Simulation summary

r²SCAN gives Pb2(CO3)F2 (space group Pbcn) a density of states effective mass for electrons of 1.6 m_e, a 300 K effective density of conduction-band states NC of 5.1e+19 per cm³, an energy separation to the next conduction band of 0.06 eV, an effective mass (holes) of 2.2 m_e, an effective hole mass for density of states calculations of 2.1 m_e and a hole effective density of states (Nv) at 300 K of 7.8e+19 per cm³. r²SCAN predicts that RhF3 (rhodium fluoride) (space group C2/c) has a density of states effective mass for electrons of 2.5 m_e, a 300 K effective density of conduction-band states NC of 9.9e+19 per cm³, an energy separation to the next conduction band of 0.48 eV, an effective mass (holes) of 3.0 m_e, an effective hole mass for density of states calculations of 3.6 m_e and a hole effective density of states (Nv) at 300 K of 1.7e+20 per cm³. r²SCAN+U+rVV10 gives CsBaCo2Br8 (cesium barium cobalt bromide) (space group P-1) a density of states effective mass for electrons of 11 m_e, a 300 K effective density of conduction-band states NC of 9.1e+20 per cm³, an energy of the next same-spin conduction band above the lowest conduction band of 2.51 eV, an effective mass (holes) of 6.3 m_e, an effective hole mass for density of states calculations of 6.6 m_e and a hole effective density of states (Nv) at 300 K of 4.3e+20 per cm³. r²SCAN+rVV10 gives CsTaS3 (cesium tantalum sulfide) (space group P63mc) a density of states effective mass for electrons of 1.9 m_e, a 300 K effective density of conduction-band states NC of 6.4e+19 per cm³, an energy separation to the next conduction band of 1.36 eV, an effective mass (holes) of 1.2 m_e, an effective hole mass for density of states calculations of 1.2 m_e and a hole effective density of states (Nv) at 300 K of 3.3e+19 per cm³.